Computed values

[DFT (PBEsol)] polar orthorhombic Pca21 phase of ZrO2 in which aluminum replaces 6.25% of the cations, filling consecutive cation planes normal to c one at a time, and 1.56% of the oxygen atoms are removed for charge balance, stress-free Zr30Al2O63 cell, monodomain, 1 = long axis, 3 = polarization direction with fluorite as the nonpolar reference (remark: not checked against measurements): d33 = -2.0 pm/V, d31 = -3.5 pm/V, d32 = -2.5 pm/V, d15 = -3.8 pm/V, d24 = 10.6 pm/V, film piezoelectric modulus d33,f under substrate clamping, along c = -3.83 pm/V
[HSE06 hybrid DFT] Hf0.5Zr0.5O2 (polar orthorhombic, No. 29) doped with Sc on 6.25% of cation sites and H on 3.12% of anion sites, stress-free, one Hf15Zr15Sc2O62H2 SQS, monodomain, 1 = long axis, 3 = polarization direction with fluorite as the nonpolar reference (remark: not checked against measurements): d33 = -1.3 pm/V, d31 = -3.7 pm/V, d32 = -2.1 pm/V, d15 = -3.5 pm/V, d24 = 5.6 pm/V, film piezoelectric modulus d33,f under substrate clamping, along c = -2.94 pm/V
[DFT (PBEsol)] ZrO2 (polar orthorhombic, No. 29) doped with V on 3.12% of cation sites and N on 1.56% of anion sites, stress-free, one Zr31VO63N SQS, monodomain, 1 = long axis, 3 = polarization direction with fluorite as the nonpolar reference (remark: not checked against measurements; functionals disagree widely): d33 = -2.4 pm/V, film piezoelectric modulus d33,f under substrate clamping, along c = -4.71 pm/V
[DFT (PBEsol)] polar orthorhombic HfO2 (space group Pca2_1) with 6.25% of the cations replaced by Sc and 6.25% by V, stress-free, one Hf28Sc2V2O64 SQS, monodomain, 1 = long axis, 3 = polarization direction with fluorite as the nonpolar reference (remark: not checked against measurements; uncertain, as one strain is very soft): d33 = -2.1 pm/V, d31 = -8.0 pm/V, d32 = -2.6 pm/V, d15 = 6.6 pm/V, d24 = 7.0 pm/V
[DFT-LDA] wurtzite GaN with Ca on 4.17% of the cation sites and Ge on 4.17% of the cation sites, stress-free, one quasi-random Ga44Ca2Ge2N48 cell, single domain (remark: the same calculation in r2SCAN+rVV10 missed its lab check): d33 = 3.2 pm/V, d31 = -1.7 pm/V, d15 = -3.8 pm/V, film piezoelectric modulus d33,f under substrate clamping, along c = 2.24 pm/V
[DFT (PBEsol)] polar orthorhombic (Pca21) ZrO2 with C on 1.56% of the anion sites and compensating vacancies on 1.56% of the O sites, stress-free, Zr32CO62 cell, single domain, axis 1 the long one and 3 along the polarization as counted from fluorite (remark: not checked against measurements): d33 = -1.5 pm/V, d31 = -1.6 pm/V, d32 = -2.7 pm/V, d15 = -1.7 pm/V, d24 = 12.9 pm/V, film piezoelectric modulus d33,f under substrate clamping, along c = -2.93 pm/V
[DFT (PBEsol)] polar orthorhombic (space group No. 29) Hf0.5Zr0.5O2 co-substituted with Al (3.12% of cation sites) and Gd (3.12% of cation sites) plus compensating O-site vacancies (1.56% of O sites), stress-free, one Hf15Zr15AlGdO63 SQS, monodomain, 1 = long axis, 3 = polarization direction with fluorite as the nonpolar reference (remark: not checked against measurements): d33 = -2.3 pm/V, d31 = -3.0 pm/V, d32 = -2.2 pm/V, d15 = -2.5 pm/V, d24 = 10.7 pm/V, film piezoelectric modulus d33,f under substrate clamping, along c = -3.97 pm/V
[DFT (PBEsol)] polar orthorhombic (Pca21) Hf0.5Zr0.5O2 with Ho on 18.8% of the cation sites and compensating vacancies on 4.69% of the O sites, stress-free, one quasi-random Hf13Zr13Ho6O61 cell, single domain, axis 1 the long one and 3 along the polarization as counted from fluorite (remark: not checked against measurements; the polar phase is strongly distorted; a more distorted form of the stress-free polar phase is lower; functionals disagree widely): d33 = -0.5 pm/V, film piezoelectric modulus d33,f under substrate clamping, along c = -0.32 pm/V